DFT results

When a (100) surface slab of CoBaSi$_2$ (about 10 Å thick, orientation given in the ordered crystal's axes, with calcium in place of the outermost barium) is calculated with DFT-PBEsol, the work function is 3.88 eV. We ran DFT-PBEsol on tetragonal Pd$_3$V$_2$ in I4/mmm and found that its minimum optical phonon frequency ω$_{min}$ at the Γ point (imaginary modes negative) is 96.65 cm^-1. When a neutral Ni-on-Al antisite (next to 6 Al, 4 Co, 2 Ni and 2 Ru) in Ru2Co3NiAl6 in Pmmm (24-atom cell, from the pure elements) is calculated with DFT-PBEsol, the defect formation enthalpy ΔH$_f$ is 1.77 eV. We ran PBEsol+SOC on the (110) surface of MnAu2Ga in Fm-3m (4.5 Å film) and found that its magnetization M is 1.12 μB/atom.